Simulation summary

According to DFT-PBEsol, Mn3Sn (Fm-3m, no. 225) (remark: not the ground state) has a magnetic moment per atom of 1.75 μ_B/atom. According to MACE-MPA-0+D3(BJ) (machine-learned potential), a neutral boron vacancy defect (Vac_{B}) in AlBNP (R3m, no. 160) (64-atom supercell, elemental reference states) has a formation energy E_f of 1.82 eV. According to DFT-r2SCAN, Ru substituting for Zn in stannite Cu2ZnSiTe4 (I-42m) (1 in 5) has a cell length a of 5.981 angstrom, a c lattice constant of 11.84 angstrom, an average distance from the dopant site to its 4 nearest neighbors of 2.604 angstrom and a per-atom volume change ΔV/V0 of -0.393 %. According to MS0, a (100)-oriented surface of SrPtGa3 (I4mm, no. 107) (13.1 Å thick) (remark: doubtful: it includes the strain energy of another functional's geometry) has a surface energy γ of 1.02 J/m^2. At the DFT (LDA) level, Ti3Ge (Cmcm) (remark: without LO-TO splitting) shows a top zone-centre optical mode of 293 cm^-1. According to DFT-PBEsol, platinum incorporated on the lithium sublattice (Pt_{Li}) in LiSr2SiO4F (P21/m, no. 11) (on 1 of 4 sublattice sites) has a total magnetization of the cell of 1 μB and a largest local spin magnetic moment μ_spin of 0.494 μB. According to HSE12s, a (010)-oriented surface of Y5HfN6 (C2/m, no. 12) (10.1 Å thick) has an electron work function of 2.77 eV. According to rev-vdW-DF2, TaNbC2 (P4/mmm, no. 123) (remark: doubtful: it includes the strain energy of another functional's geometry) has a mixing enthalpy with respect to Fm-3m NbC and Fm-3m TaC of -0.460 meV/atom. According to DFT-r2SCAN, NiAl2 (Fm-3m, no. 225) has a compression modulus of 122 GPa. At the N12 level, a (001)-oriented surface of Pd5S2 (C2/c, no. 15) (13.4 Å thick) shows an electron work function of 4.83 eV. At the DFT-PBEsol level, strontium metavanadate (C2/m, no. 12) (remark: without LO-TO splitting) shows a top zone-centre optical mode of 906 cm^-1. According to HSE03, VTeSe4 (C2/m, no. 12) has a largest local spin magnetic moment μ_spin of 1.711 μB. According to BEEF-vdW, aluminum incorporated on the magnesium sublattice (Al_{Mg}) (site 2 of 2) in Ba5CaMg4 (P4/mmm, no. 123) (on 1 of 16 sublattice sites) has a density of states within about 0.4 eV of the Fermi energy of 1.095 states/eV per atom. At the DFT-HSE06 level, a (110) thin film of AuAg4 (parent-cubic {210} orientation, with a thickness of about 9 Å) shows a density of states within about 0.2 eV of the Fermi energy of 0.234 states/eV per atom. According to SevenNet-0 (machine-learned potential), GaAl4P4As (Imm2, no. 44) has a lowest zone-center optical phonon frequency (negative if imaginary) of 76.95 cm^-1. At the DFT-HSE06 level, a (100)-oriented surface of InAlS2 (C2, no. 5) (10.0 Å thick) shows a theoretical minimum direct band gap of 1.948 eV. According to DFT (LDA), a (10-10)-oriented surface of YGa3Al2 (P-3m1, no. 164) (7.8 Å thick) (remark: doubtful: it includes the strain energy of another functional's geometry) has a surface energy γ of 1.15 J/m^2. According to r²SCAN+D3(BJ)+SOC, arsenic incorporated on the tellurium sublattice (As_{Te}) (site 4 of 4) in HfSnS2Te2 (P3m1, no. 156) (on 1 of 12 sublattice sites) has a density of states within about 0.4 eV of the Fermi energy of 0.260 states/eV per atom. According to optB88-vdW, zinc incorporated on the germanium sublattice (Zn_{Ge}) (next to 4 Ge, 1 Nb, 5 Si and 4 Ti) in Ti3NbGe5Si3 (P2, no. 3) (on 1 of 15 sublattice sites) has a density of states within about 0.4 eV of the Fermi energy of 0.368 states/eV per atom. At the DFT (LDA) level, a (100) thin film of CrCo5 (parent-cubic {110} orientation, with a thickness of about 7 Å) (remark: doubtful) shows an electron work function of 4.53 eV. At the SCAN+rVV10 level, a (100)-oriented surface of CaPdBN (P4/nmm, no. 129) (16.8 Å thick) (remark: doubtful: it includes the strain energy of another functional's geometry) shows a surface energy γ of 1.55 J/m^2. According to PBEsol+DMFT, Mg2RuGa (P63/mmc) has a maximum dynamically screened moment of a d shell in the paramagnetic state of 0.069 μB, a largest instantaneous d-shell magnetic moment of 1.337 μB and a mass enhancement m*/m of 1.100. According to DFT-PBEsol, the (10-11) surface of BaGa3 (P63/mmc) (10.9 Å film) has a surface energy γ of 0.63 J/m^2. At the DFT-r2SCAN level, the (10-10) surface of Ca3Mg4 (P63/m) (8.1 Å film) shows a theoretical band gap Eg of 0.00 eV. At the SevenNet-l3i5 (machine-learned potential) level, SiGe3S4 (C2) (remark: doubtful: it includes the strain energy of another functional's geometry) shows a formation energy from the elements of -0.28 eV atom⁻¹. According to DFT-PBEsol, a neutral Si-on-Sn antisite in SnGeSi (P-3m1) (24-atom cell) has a density of states within about 0.4 eV of the Fermi energy of 0.229 states/eV per atom. At the DFT-PBEsol level, rhodium incorporated on the osmium sublattice (Rh_{Os}) in Li4OsH6 (R-3c, no. 167) (on 1 of 4 sublattice sites) shows a substitution energy of 0.37 eV. At the DFT-HSE06 level, Ga8N3As4Sb (P3m1) shows a density of states within about 0.4 eV of the Fermi energy of 0.059 states/eV per atom. At the DFT-r2SCAN level, a neutral aluminum vacancy defect (Vac_{Al}) (next to 9 Al and 3 Ga) in Ag3Ga2Al6 (R-3m, no. 166) (44-atom supercell) shows a mean outward relaxation of the nearest neighbours around the defect of -0.058 angstrom and a maximum host-atom displacement of 0.131 angstrom. According to DFT-HSE06, Li3PTe2Se2 (Pc, no. 7) has a theoretical band gap Eg of 1.96 eV. At the DFT-PBEsol level, cobalt incorporated on the rhodium sublattice (Co_{Rh}) in Ca2LaRh (Cmcm, no. 63) (on 1 of 6 sublattice sites) shows a density of states within about 0.4 eV of the Fermi energy of 0.773 states/eV per atom. At the DFT-HSE06 level, a (010)-oriented surface of AgCdAlTe3 (Cm, no. 8) (8.9 Å thick) shows a theoretical minimum direct band gap of 2.392 eV.